r2SCAN molecular dynamics predicts that the recoil ejection of Cu from the surface of uncovered Cu(100) substrate (recoil direction 50° off the outward surface normal, random unblocked azimuth, given to an outermost Cu atom with 8 Cu-Cu bonds to the surface, 1.01 nm² supercell, 0 K) (remark: not checked against measurements) has an outward kinetic energy left to the Cu once it has escaped (estimated after a recoil of 9.283 eV) of 0.30 eV and an outward kinetic energy left to the Cu once it has escaped (estimated after a recoil of 10.36 eV) of 0.87 eV.